DFT results

TaNb2Ge2 (P4/mbm, tetragonal) by PBEsol -> enthalpy of formation -0.48 eV/atom
orthorhombic LaTaO4 by HSE06 -> enthalpy of formation -3.40 eV/atom
VCrB2 (Amm2, orthorhombic), superlattice, 3/3 stacking by PBEsol -> enthalpy of formation -0.74 eV/atom
NbCo2Ga (Fm-3m, cubic) by RPA@PBEsol (remark: doubtful: it includes the strain energy of another functional's geometry) -> enthalpy of formation -0.31 eV/atom
TaCoIr (Pmmm, orthorhombic), superlattice, 1/1 stacking by r2SCAN -> enthalpy of formation -0.40 eV/atom
TaMoCr2C2 (Pm, monoclinic) by OFR2 (remark: doubtful: it includes the strain energy of another functional's geometry) -> enthalpy of formation -0.20 eV/atom
SnS2 (I-42d, tetragonal) by MACE-MPA-0 (machine-learned potential) -> enthalpy of formation -0.32 eV/atom [observed: SnS2 (P-3m1): formation enthalpy = -36.7 kcal/mol (298 K)]
In4SeS (Amm2, orthorhombic) by r2SCAN -> enthalpy of formation -0.41 eV/atom
Ba2Ag2BiSb (P-6m2, hexagonal), superlattice, 1/1 stacking by PBEsol+D3(BJ) (remark: doubtful: it includes the strain energy of another functional's geometry) -> enthalpy of formation -0.70 eV/atom
Nb2SiC (P63/mmc) by MACE-MPA-0 (machine-learned potential) -> enthalpy of formation -0.59 eV/atom
Sr2AlInBi4 (Pmma, orthorhombic), superlattice, 2/2 stacking by r2SCAN -> enthalpy of formation -0.40 eV/atom
Ag2ScInS4 (I-4), 1 + 1 superlattice by HSE06 -> enthalpy of formation -0.91 eV/atom